Computed values

[PBE] AgCuAl2 [Cm]: near-Fermi-level density of states (DOS, window half-width ≈ 0.2 eV) = 0.326 states/eV per atom, average band velocity magnitude at EF = 9.972 10⁵ m/s
[vdW-DF-cx] In2Te3 [R-3m], nanosheet, 1 ML: near-Fermi-level density of states (DOS, window half-width ≈ 0.2 eV) = 0.392 states/eV per atom
[PW91] PtCu(11-20) surface [P-6m2], 4.1 Å slab: near-Fermi-level density of states (DOS, window half-width ≈ 0.2 eV) = 1.160 states/eV per atom
[PBE+D3(BJ)] CuO(101) surface [P4_2/mmc], 5.1 Å slab: near-Fermi-level density of states (DOS, window half-width ≈ 0.2 eV) = 0.707 states/eV per atom
[r²SCAN] RuPdGeSi [P21], (100) surface, 9.6 Å film: near-Fermi-level density of states (DOS, window half-width ≈ 0.2 eV) = 0.349 states/eV per atom
[PBEsol] MnGa, film with its surfaces parallel to the (110) planes, approximately 9 Å thick, {100} in cubic notation, with aluminum replacing the outermost gallium: near-Fermi-level density of states (DOS, window half-width ≈ 0.2 eV) = 0.649 states/eV per atom, spin polarization near EF = -2.76 %, largest atomic spin magnetic moment = 2.520 μ_B
[PBE] AlCu(110) surface [P4/mmm], 5.9 Å slab: near-Fermi-level density of states (DOS, window half-width ≈ 0.2 eV) = 0.352 states/eV per atom
[r²SCAN] EuGe2-type CaSi2: near-Fermi-level density of states (DOS, window half-width ≈ 0.2 eV) = 0.170 states/eV per atom, average band velocity magnitude at EF = 6.669 10⁵ m/s
[r2SCAN+rVV10] LaPtGe(110) surface [I4_1md], 4.6 Å slab: near-Fermi-level density of states (DOS, window half-width ≈ 0.2 eV) = 0.540 states/eV per atom
[LDA] ordered Sn0.5Ge0.5Se2 [P2/m], nanosheet, 2 layers thick (remark: doubtful): near-Fermi-level density of states (DOS, window half-width ≈ 0.2 eV) = 0.143 states/eV per atom
[vdW-DF-cx] Li2Sn5 [P4/mbm], (100) surface, 15.2 Å film: near-Fermi-level density of states (DOS, window half-width ≈ 0.2 eV) = 0.355 states/eV per atom
[PBE] FeCo, film with its surfaces parallel to the (110) planes, ≈8 Å thick, Co → Al substitution at the outermost Co sites: near-Fermi-level density of states (DOS, window half-width ≈ 0.2 eV) = 0.951 states/eV per atom, spin polarization near EF = -55.30 %, largest atomic spin magnetic moment = 2.513 μ_B
[r2SCAN+D3(BJ)] YCI [C2/m], nanosheet, 2 layers thick: near-Fermi-level density of states (DOS, window half-width ≈ 0.2 eV) = 0.311 states/eV per atom
[MS2] ZrTaCN [R3m]: near-Fermi-level density of states (DOS, window half-width ≈ 0.2 eV) = 0.299 states/eV per atom, average band velocity magnitude at EF = 7.512 10⁵ m/s
[PBE] VAlBi [P3112], (0001) surface, 12.1 Å film (remark: doubtful): near-Fermi-level density of states (DOS, window half-width ≈ 0.2 eV) = 0.702 states/eV per atom, spin polarization near EF = -14.25 %, largest atomic spin magnetic moment = 1.752 μ_B
[rev-vdW-DF2] SrSi [Cmcm]: near-Fermi-level density of states (DOS, window half-width ≈ 0.2 eV) = 0.349 states/eV per atom